{"formula": "tetragonal TiPbO3", "sg": "P4mm, tetragonal", "case": "biaxial ε∥ = -1%, (110) plane", "xc": "DFT-PBE", "strain-induced change in total energy [meV atom⁻¹]": 1.610, "mean biaxial stress (tension positive) [GPa]": -1.675}
{"formula": "TaWS4", "case": "sheet, -1.5% uniaxial strain in its plane, at right angles to a shortest lattice vector", "xc": "DFT-PBEsol", "near-Fermi-level density of states (DOS, window half-width ≈ 0.2 eV) [states/eV per atom]": 0.419, "strain-induced change in total energy [meV atom⁻¹]": 2.888, "2D uniaxial stress σ (positive in tension) [N/m]": -1.929}
{"formula": "Ti2ZrHfO8", "sg": "P-4m2, tetragonal", "case": "biaxially strained by -2.4% in the (110) plane, cell otherwise fixed", "xc": "DFT-PBEsol", "lowest zone-center optical phonon frequency (negative if imaginary) [cm^-1]": -38.62, "average electronic part of the relative permittivity": 5.486, "static refractive index n(0) averaged over directions": 2.342}
{"formula": "Na2MgSe2", "sg": "Ibam", "case": "-1.2% uniaxial strain along [001]", "xc": "DFT-PBEsol", "longest Se bond length in the first coordination shell [Å]": 3.275, "mean lateral strain ε_lat [%]": 0.251}
{"formula": "InS", "case": "sheet, +3.2% uniaxial strain in its plane, at right angles to a shortest lattice vector", "xc": "DFT-r2SCAN", "average electron effective mass [m_0]": 0.24}
{"formula": "HfTeF2", "sg": "P4/mmm, tetragonal", "case": "biaxial ε∥ = +1%, (001) plane", "xc": "DFT-PBEsol", "lowest zone-center optical phonon frequency (negative if imaginary) [cm^-1]": -82.14}
{"formula": "AlGa5As6", "sg": "R3, rhombohedral", "xc": "DFT-PBE", "harmonic mean of the directional hole effective masses [m_0]": 0.082, "G_VRH [GPa]": 39.89, "VRH Young's modulus [GPa]": 98.51, "elastic constant C11 [GPa]": 120.3, "elastic constant C12 [GPa]": 39.03}
{"formula": "WSe2", "case": "freestanding sheet", "xc": "DFT-PBEsol", "electron affinity (EA) [eV]": 3.47}
{"formula": "BiLi2SbO4", "sg": "Pmma, orthorhombic", "xc": "DFT-r2SCAN", "harmonic mean of the directional hole effective masses [m_0]": 0.580}
{"formula": "Zn2MgO3", "sg": "Imm2, orthorhombic", "xc": "SevenNet-0 (machine-learned potential)", "atomic volume [Å³ per atom]": 12.4}
{"formula": "Zn5CdO6", "sg": "P3m1, trigonal", "xc": "SevenNet-0 (machine-learned potential)", "atomic volume [Å³ per atom]": 13.1}
{"formula": "Ga3N2Sb", "sg": "P63mc, hexagonal", "xc": "DFT-PBEsol", "atomic volume [Å³ per atom]": 16.0}